{"formula": "amorphous InGaZnO4 of low density (5.24 g/cm³)", "case": "Ga atom (with a share of the trapped electrons; neighbours O at 1.87, 1.90 and 1.92 Å; nearest metal Zn at 2.51 Å; 1.81 Å from the defect) at an O vacancy (charge 0; the missing O was bonded to 1 In, 1 Ga and 1 Zn; nearest metals Zn at 1.6 Å, Ga at 1.8 Å, In at 2.5 Å, Zn at 2.6 Å and In at 3.1 Å)", "xc": "r2SCAN", "remark": "not checked against measurements; a learned potential made the glass; with the core hole its sign may differ", "Ga 1s binding energy shift in the initial-state approximation, relative to the Ga mean in the pristine film [eV]": -0.01, "initial-state ΔBE(Ga 1s) vs. the same atom without the defect [eV]": -0.23}